a single phosphorus solute atom on a substitutional site 4.6 Å below the (100) surface of tungsten was studied in rev-vdW-DF2 (remark: this method missed its lab check on pure metals), where its formation energy of substitutional P at the W site relative to PH3(g) − 3/2 H2(g) and W(s) equals 1.41 eV. An O atom (bonded to 1 In and 3 Zn at 1.98 to 2.15 Å) in low-density non-crystalline InGaZnO4 (mass density 4.75 g/cm³) (sample 7, generated by quenching, no defect introduced) was studied in r²SCAN (remark: such values missed their lab check; a learned potential made the glass; the sign means little, as η is near 1), where its ¹⁷O quadrupolar coupling constant C_Q equals -2.95 MHz and its quadrupolar asymmetry parameter ηQ equals 0.95. Within r2SCAN+rVV10, the etch step (*O)2SiF(OH) + HF(g) + HF(g) → (*O)SiF2(OH) + *OH + HF(g) (HF breaking the Si-O back bond, with a second HF as the proton's relay) on amorphous SiO2 with 4.1 OH per nm² (at a site where one Si atom starts bonded to F at 1.59, O at 1.59, O at 1.61, O at 1.63 Å, 1.45 nm² cell) (remark: one patch of a glass that a learned potential made; one site of one small amorphous model; the reference surface relaxed to a lower form; the surface is metastable, as it has a lower form) is found to have a difference in zero-point energy between the transition state and the adsorbed state (TS minus adsorbed) of -0.08 eV, a difference in zero-point vibrational energy between the transition state and the separated reactants of 0.08 eV, a zero-point energy correction to the co-adsorption energy of the reactant pair before reaction of 0.15 eV and a zero-point energy correction to the reaction energy, from separated reactants to separated products of 0.08 eV. Ti replacing Si at the Σ11 (113)[1-10] STGB in fluorite-structure CoSi2 (1 solute atom per 0.94 nm²) was studied in RPBE (remark: not checked against measurements), where its minimum segregation energy over all sites, relative to a substitutional site in bulk CoSi2 (negative if bound) equals -0.51 eV. Within PBE0-D3(BJ)//ωB97X-D3(BJ), the gas-phase ion-pair formation e⁻ + nPr → C3H6⁺ + H⁻ + e⁻ (parent molecule: propyl radical) (remark: not checked against measurements) is found to have a thermochemical threshold at 0 K of 10.28 eV. The reaction Hf* + 4 F* + 4 HBr(g) → Hf vacancy + HfBr4(g) + 4 HF(g) at a top Hf atom (originally bonded to 6 F) on (100) facet of HfF4 (in-plane supercell area: 1.52 nm2) was studied in HSE06-D3(BJ)//r2SCAN+rVV10 (remark: r2SCAN+rVV10 missed its lab check on which materials etch), where its overall reaction energy per atom removed equals 3.64 eV. Within transition-state theory on HSE06-D3(BJ)//r2SCAN+rVV10, the reaction aniline → NHPh* + H* (by N-H scission, opening one of the surface's Si-Si bonds) on (2×1)-reconstructed Si(100) with each dimer capped by one NH2 and one H (NH2 groups all on the same side of the row) (supercell area 1.18 nm², p_gas = 10 Pa) (remark: r2SCAN+rVV10 missed its lab check on sticking probabilities; the saddle covers only part of the step) is found to have an Arrhenius activation energy referenced to the adsorbed state at 250 °C of 1.16 eV, a log10[k(250 °C)/s⁻¹] for the adsorbed precursor state reacting of 0.0, a lg(k_rev/s⁻¹), T = 250 °C of 0.5 and a base-10 logarithm of the per-site forward rate in s⁻¹ at 250 °C, assuming no reverse reaction of -6.5. adsorbed [Rh(acac)3] on the (211) surface of rhodium (acac: acetylacetonate) was studied in optB88-vdW//rev-vdW-DF2 (remark: the same calculation in rev-vdW-DF2 missed its lab check), where its adsorption energy (negative values indicate binding) equals -2.98 eV and its formation energy w.r.t. Rh(s) + CH4(g) + H2O(g) + H2(g) equals 13.15 eV. Within GGA-PBEsol, perovskite-phase BaTiO3 with Zr occupying 2 of the Ti sites in 8 formula units (single SQS realization, lattice and atoms fully relaxed at zero pressure, Cm, axes apc ≤ bpc ≤ cpc) (remark: the same calculation in r2SCAN+rVV10 missed its lab check; the cell is polar, so this may be a frozen ferroelectric's response) is found to have a polar soft-mode frequency ωSM along a of 143 cm^-1, a soft-mode frequency ωs in the b direction of 143 cm^-1, a soft TO mode frequency for E ∥ c of 135 cm^-1, a relative weight of the soft mode in the phonon part of the permittivity (E ∥ a) of 0.15, a relative weight of the soft mode in the phonon part of the permittivity (E ∥ b) of 0.15 and a proportion of the ionic dielectric response along c arising from the soft phonon of 0.11. Within B2GP-PLYP-D3(BJ)//ωB97X-D3(BJ), the gas-phase ion-pair formation e⁻ + Se(SiH3) → Se⁻ + SiH3⁺ + e⁻ (remark: not checked against measurements) is found to have a thermochemical threshold at 0 K of 9.21 eV. Within HSE, Ti substituting for Hf in a TiN(001)/monoclinic HfO2(010)/TiN(001) stack carrying 7.5 extra O atoms per nm² (2.9 Å from the electrode's outer plane at interface 1, at a site bonded to 7 O, 9.4×10¹³ per cm²) (remark: one site in one model; far spins add noise; a hybrid's energy for a metal is a doubtful reference; not checked against measurements) is found to have a formation energy at the electrode's Fermi level (against hcp Ti and hcp Hf) of 1.18 eV. The reaction O-[C3H9Si]* + HfCp2Cl2 → O-Hf(C5H5)2Cl* + [C3H9Si]Cl (HfCp2Cl2 = dichlorobis(cyclopentadienyl)hafnium) at a full inhibitor layer of (dimethylamino)trimethylsilane (bound by SiMe3(NMe2) + H* → SiC3H9* + C2H7N; 2.5 per nm²) on amorphous HfO2 film surface with an areal OH density of 6.7/nm² (supercell area 1.19 nm², p_gas = 10 Pa) was studied in transition-state theory on r2SCAN+rVV10 (remark: not checked against measurements; a higher saddle may lie on the way; an unconfirmed saddle; one patch of a glass that a learned potential made; with estimated vibrations), where its log10 A (s⁻¹), reaction from the adsorbed state, 250 °C equals 13.4 and its log10[k(250 °C)/s⁻¹] for the adsorbed precursor state reacting equals -19.4. gaseous c-C4H2F6 (name: 1,1,2,2,3,3-hexafluorocyclobutane) was studied in binary-encounter-Bethe (BEB) theory on Hartree-Fock orbitals with an ωB97M-V threshold (remark: not checked against measurements; its ionization threshold is unsure), where its total ionization cross section at an incident electron energy of 12 eV equals 0.00517 Å², its total ionization cross section at an incident electron energy of 15 eV equals 0.182 Å², its total ionization cross section at an incident electron energy of 20 eV equals 0.991 Å², its total ionization cross section at an incident electron energy of 30 eV equals 4.28 Å², its total ionization cross section at an incident electron energy of 50 eV equals 8.52 Å² and its total ionization cross section at an incident electron energy of 70 eV equals 10.5 Å². β-Ga2O3 (C2/m) with 4.17% Ce occupancy of the Ga sublattice (N_Ce = 1.6×10²¹ cm⁻³) (uncharged dopants in a regular array, each next to 6 oxygen atoms, r2SCAN lattice as before doping, mirror-only site symmetry, SOC ignored) was studied in LAK on r2SCAN geometries (remark: not checked against measurements; dopant states pin the Fermi level, so the carrier count is an estimate), where its magnetic moment per dopant atom equals 0.83 Bohr magnetons, its site-projected magnetic moment of Ce equals 0.86 Bohr magnetons and its contribution of Ce's neighbours to the magnetic moment equals -0.04 Bohr magnetons. Within rev-vdW-DF2//r2SCAN+rVV10, the reaction [C6H6N]* + Hf(NMe2)4 → NMe2* + [C6H6N]Hf(NMe2)3* (Hf(NMe2)4 = tetrakis(dimethylamido)hafnium) at a full inhibitor layer of aniline (bound by aniline + OH* → C6H6N* + H2O; 2.3 per nm²) on hydroxylated monoclinic ZrO2(-111), with 4.5 bridging OH per nm² (1.33 nm² cell) (remark: not checked against measurements; in the adsorbed product the ligand only bridges to the surface) is found to have a reaction energy from the separated reactants to the adsorbed products of -0.39 eV. the gas-phase dissociative electron attachment e⁻ + SiMe2(tBu) → SiMe2 + tBu⁻ was studied in PBE0-D3(BJ)//ωB97X-D3(BJ) (remark: not checked against measurements), where its thermochemical threshold at 0 K equals 2.57 eV. Within scalar-relativistic r2SCAN, the titanium–lead neutral-atom pair in isolation (most stable electronic state found) is found to have a HOMO energy at 1.3 Å of -3.94 eV, a HOMO energy at 1.4 Å of -4.32 eV, a HOMO energy at 1.5 Å of -4.33 eV, a HOMO energy at 1.6 Å of -4.29 eV, a HOMO energy at 1.8 Å of -4.22 eV and a HOMO energy at 2 Å of -3.89 eV. the aqueous cleavage of the Si-Si bond of SiH2(OH)-Si(GeH3)3 (a cluster model of SiGe) by F⁻ (3 further explicit waters, etchant at 1 mol/L, associative path) was studied in PBE0-D3(BJ)/SMD//B3LYP-D4 (remark: this method missed its lab check; in ωB97M-V/SMD it lies below a neighboring minimum, so is no barrier from that side), where its ΔG(separated reactants → TS2) for Si–Si bond cleavage at 25 °C equals 35.0 kJ mol⁻¹. Within r2SCAN+rVV10, B-doped wurtzite GaN with B on 16.7% of cation sites ((0001) thin film under +1% biaxial strain, one quasirandom Ga40B8N48 supercell) is found to have an effective coordination number of Ga of 4.0, a mean bond length at Ga sites of 1.942 angstrom, an effective coordination number of B of 3.8, a mean bond length at B sites of 1.642 angstrom, an effective coordination number of N of 3.4 and a mean bond length at N sites of 1.844 angstrom. W at the Σ3 (112)[1-10] symmetric tilt grain boundary in bcc Mo (one solute atom per 0.73 nm²) was studied in GGA-PBEsol (remark: only its sign in r2SCAN was checked against measurements), where its Rice-Wang change in cleavage work per impurity atom (negative when embrittling), impurity at its minimum-energy site on either cleaved surface equals 0.01 eV. the Σ3 (22-1)/(001)[1-10] asymmetric tilt grain boundary in CsCl-type RhAl was studied in RPBE (remark: not checked against measurements), where its GBE (grain boundary energy) equals 1.074 J m-2. The reaction SiHCl3(g) → SiHCl2* + Cl* (dissociative adsorption; the two halves go to the two atoms of one dimer) at whichever two nearby dimer atoms give the lowest path (bare Ge and bare Ge) on bare germanium (001) wafer surface, 2×1 reconstructed (2.56 nm² simulation cell) was studied in r2SCAN+rVV10 (remark: this method missed its lab check on barriers), where its activation barrier relative to the adsorbed state equals 0.37 eV, its relative energy of the transition state (zero = separated reactants) equals -0.05 eV, its reverse activation energy equals 1.58 eV and its energetic span of the reaction path (largest rise from any state to a later one) equals 0.37 eV. a free-standing (001) film of 6 cation layers cut from anatase (I41/amd) TiO2 (at -2% biaxial strain, bare) was studied in r2SCAN+rVV10 (remark: not checked against measurements), where its average cation Bader charge in cation layer 1 from the surface (averaged over both surfaces) equals 2.29 e, its average cation Bader charge in cation layer 2 from the surface (averaged over both surfaces) equals 2.36 e and its average cation Bader charge in cation layer 3 from the surface (averaged over both surfaces) equals 2.36 e. AlCp adsorbed on Al-terminated Al3Ti(110) was studied in r2SCAN+rVV10//rev-vdW-DF2 (remark: the same calculation in rev-vdW-DF2 missed its lab check on binding energies), where its G_ads (harmonic), 10 Pa, 200 °C equals -1.10 eV, its G_ads (harmonic), 10 Pa, 300 °C equals -0.86 eV and its G_ads (harmonic), 10 Pa, 400 °C equals -0.62 eV. Within LAK, Cu (DFT-r2SCAN optimised crystal structure) is found to have an average Fermi velocity of 11.6 ×10⁵ m/s. Within BEEF-vdW on rescaled rev-vdW-DF2 geometries, H at a subsurface interstitial site of Al-terminated RuAl(100) (least tightly bound of 7 adsorbed H per cell (9.8 per nm²), incorporated at its most favorable site up to 2.15 Å into the slab, with the others kept on the surface) (remark: the same calculation in rev-vdW-DF2 missed its lab check on pure metals) is found to have an energy relative to the H adatom of 0.85 eV. Within ωB97M-V/C-PCM//B3LYP-D4, the aqueous cleavage of the Ta-O bond of TaO(OH)2-OTaO(OH)2 (a cluster model of Ta2O5) by HO2⁻ (keeping its O-O bond) (3 further explicit waters, etchant at 1 mol/L, a path on which the metal first binds the new group) (remark: this method missed its lab check; in ωB97M-V/SMD it lies below a neighboring minimum, so is no barrier from that side; includes the metal's uptake of water; the metal may hold too few waters; forms with a further bridge, which can be much lower, were left out) is found to have a ΔG‡(TS1) vs. separated reactants (Ta–O formation, 25 °C) of -138.7 kJ mol⁻¹ and a TS2 free energy referenced to the free reactants (H-transfer step, T = 25 °C) of -167.7 kJ mol⁻¹. polar orthorhombic (Pca21) Hf0.5Zr0.5O2 with Lu on 6.25% of the cation sites and compensating vacancies on 1.56% of the O sites ((001) film at 0% biaxial strain, one quasi-random Hf15Zr15Lu2O63 cell) was studied in DFT-LDA (remark: not checked against measurements), where its average low-frequency dielectric constant at constant strain equals 22.5, its clamped out-of-plane dielectric constant of the film (static) equals 23.6, its one third of the trace of the optical dielectric tensor equals 5.25, its static dielectric constant along the long a axis at fixed strain equals 19.8, its static dielectric constant along b at fixed strain equals 24.1 and its κ along the polar axis c (static, fixed strain) equals 23.6. The reaction Ru(cymene)(chd) → Ru(chd)* + cymene* (Ru(cymene)(chd) = (1,3-cyclohexadiene)(p-cymene)ruthenium) on clean TiSi2(001) with the C54 structure (supercell area 1.57 nm², p_gas = 10 Pa) was studied in transition-state theory on rev-vdW-DF2//r2SCAN+rVV10 (remark: this method missed its lab check on sticking probabilities; a higher saddle may lie on the way; a lower path may exist; its electronic state is in doubt; other bonds change too; the adsorbed molecule has a nearly broken bond; the saddle covers only part of the step; the saddle may be that of another motion; the slab has a lower form; with estimated vibrations), where its log10[k(250 °C)/s⁻¹] for the adsorbed precursor state reacting equals 5.9. Within scalar-relativistic r2SCAN, the palladium–thallium neutral-atom pair in isolation (lowest-energy electronic solution found, vs. two non-interacting atoms) (remark: not checked against measurements; lacks spin-orbit coupling, which matters here) is found to have an interaction energy ΔE_int at 1.1 Å of 198.9 eV, an interaction energy ΔE_int at 1.2 Å of 129.6 eV, an interaction energy ΔE_int at 1.3 Å of 85.01 eV, an interaction energy ΔE_int at 1.4 Å of 55.10 eV, an interaction energy ΔE_int at 1.5 Å of 34.91 eV and an interaction energy ΔE_int at 1.6 Å of 21.50 eV. Within ωB97M-V//ωB97X-D3(BJ), the gas-phase dissociative ionization e⁻ + TaF4(NHtBu) → TaF4 + NHtBu⁺ (rearranged) + 2 e⁻ (remark: not checked against measurements) is found to have a thermochemical threshold at 0 K of 8.94 eV. The reaction H(g) + H* → H2(g) (abstraction by a radical) at a surface N atom on H-terminated GaN(000-1) (H coverage of 3/4 monolayer, surface supercell of 1.05 nm²) was studied in r2SCAN+rVV10, where its transition-state Bader charge of the reacting N atom equals -1.31 e.